## InSnTe₃ in P3̄1m, #162
rVV10 results
bulk modulus B: 25 GPa